Within PBE, the (010) surface plane of SnCuAg2 (P2_1/m) (4.6 Å thick) is found to have a density of states within about 0.2 eV of the Fermi energy of 0.463 states/eV per atom. ZnAuTi2Hf2 (Cm) was studied in WC (remark: doubtful: it includes the strain energy of another functional's geometry), where its E_mix (ref. Hf4AuZn and Ti4AuZn, both C2/m) equals 9.417 meV atom⁻¹.